Computed values

monoclinic Rb4Tc6S13 (space group C2/c)
functional: DFT (r2SCAN)
hole mass along an axis tilted 7° from [10−1]: 1.1 mₑ
valence-band hole effective mass at an angle of 25° to the reciprocal axis a*: 6.2 mₑ
effective hole mass parallel to b: 6.7 mₑ

monoclinic C8H12Br2O4 (space group P2_1/c)
functional: r2SCAN+rVV10
formation energy relative to the convex hull: 206 meV per atom
E_coh per atom: 4.39 eV per atom
density: 2.04 g/cc

rhombohedral Sc3MgNi8 (space group R3m)
functional: DFT (r2SCAN)
Drude plasma energy ħΩ_p: 3.15 eV
Fermi velocity vF (rms): 2.98 ×10⁵ m/s
figure of merit ρ0λ: 15.3 ×10⁻¹⁶ Ω m²
ħω_p,min: 3.11 eV
Drude plasma energy (maximum over directions): 3.22 eV
ρ × λ (best axis): 14.7 ×10⁻¹⁶ Ω m²

triclinic C6H6N4O4 (space group P-1)
functional: r2SCAN+rVV10
electron effective mass in a direction tilted 10 degrees from the perpendicular to the ab plane: 2.5 mₑ
me* at 17° from the (100) plane normal: 11 mₑ
conduction-band effective mass at 15° to the b direction: 16 mₑ